Computed values

r²SCAN run on monoclinic hafnium oxide, interstitial F (F(i)), total magnetic moment 2 μB for q = +1 and 1 μB for q = 0, metastable configuration at q = 0 (remark: the same atoms are lower as another defect; one charge would lose its carrier to a band; such values missed their lab check) finished: effective mode energy in charge state +1, one-dimensional +1/0 configuration coordinate = 23 meV, E_rel (q = 0, from the q = +1 geometry) = 1.16 eV, Huang–Rhys factor on the q = 0 potential energy surface, starting from the q = +1 structure = 33, effective mode energy in charge state 0, one-dimensional +1/0 configuration coordinate = 29 meV, emission FWHM at 0 K for electron capture in charge state +1 = 0.47 eV
LAK with a full core hole on r²SCAN geometries run on amorphous In-Ga-Zn oxide (In:Ga:Zn = 1:1:4), O atom (neighbours Ga at 1.81 Å (which has 4 O), Zn at 1.86 Å (4 O), Zn at 2.03 Å (5 O)), defect-free, quenched sample 1, 1 eV broadening, energy scale calibrated to ZnO's measured peak (remark: such values missed their lab check; a learned potential made the glass) finished: O K-edge absorption onset at a cross section of 0.25 Mb = 532.14 eV, centroid energy of the O K-edge absorption spectrum between 528 and 548 eV = 538.59 eV, energy position of peak 1 of 3 in the O K-edge X-ray absorption near-edge structure = 535.3 eV, O K-edge XAS peak position (peak 2 of 3) = 538.8 eV, hν at O K-edge XAS peak 3 of 3 = 545.2 eV
r²SCAN run on glassy InGaZnO4, O atom (bonded to 2 In and 2 Ga; 2.87 Å from the defect) at an O vacancy holding one H (charge -1; as H on metal; the missing O was bonded to 2 Ga and 1 Zn; nearest metals Zn at 1.6 Å, Ga at 1.8 Å, Ga at 1.9 Å, Zn at 3.2 Å and In at 3.3 Å) (remark: not checked against measurements; a learned potential made the glass; it may ionize in a larger cell; metals trap two of the electrons, and in HSE06 such forms are almost never as stable as charge +1; without the cell's charged background, about 0.2 eV higher per unit of positive charge; with the core hole its sign may differ) finished: O 1s binding energy shift without final-state effects, relative to the O average in the defect-free film = 0.59 eV, change in the atom's initial-state O 1s binding energy on introducing the defect = 0.06 eV
PBEsol on HSE06 geometries run on α-quartz silica (P3221, #154), Cr at the Si position (Cr(Si)), charge -1, spin 3/2, about C2 symmetry, nucleus: O with 2 Si at 1.61 to 1.63 Å, 4.4 Å from the atom with the most spin, mean of 2 alike finished: ¹⁷O hyperfine coupling (Axx + Ayy + Azz)/3 = -0.93 MHz, anisotropic ¹⁷O hyperfine coupling constant b (A∥ = a + 2b) = -0.23 MHz, ¹⁷O NQCC = -4.73 MHz, atomic spin population (Voronoi partitioning) = 0.003 electrons
RPBE run on α-molybdenum disilicide, Sb at the Si position (Sb(Si)) (remark: not checked against measurements) finished: relaxation volume = 10.0 Å^3, rate of change of formation energy with (001) in-plane biaxial tensile strain = -217 meV/%, ∂E_form/∂ε for [100] uniaxial loading with free lateral relaxation, tensile strain positive = -82 meV/%
PBEsol run on molybdenum (Mo) (Im-3m, #229), vacancy-mediated Mo self-diffusion, path: a nearest-neighbour hop finished: migration energy barrier = 1.29 eV
r²SCAN on r²SCAN+rVV10 geometries run on Si(100)-(2×1) with two Cl atoms per dimer, one at each end, reacted ClF3 (split into Cl (on Si) and 3 × F (on Si)), adsorbed at a surface density of 0.85 × 10¹⁴ per cm² (remark: other products may be lower) finished: vacuum-level shift upon adsorption (vs. the adsorbate-free surface) = 0.02 eV
PBEsol + Boltzmann transport with a constant mean free path run on β-LiSn (I41/amd), r2SCAN structure (remark: not checked against measurements) finished: three-axis-averaged transverse orbital Δρ/ρ(0) at Bℓ = 100 T nm (ℓ the mean free path) = 4.3 %, three-axis-averaged transverse orbital Δρ/ρ(0) at Bℓ = 1000 T nm (ℓ the mean free path) = 95 %, orbital contribution to the longitudinal magnetoresistance at Bλ = 100 T nm, averaged over x, y and z = 2.5 %, orbital contribution to the longitudinal magnetoresistance at Bλ = 1000 T nm, averaged over x, y and z = 36 %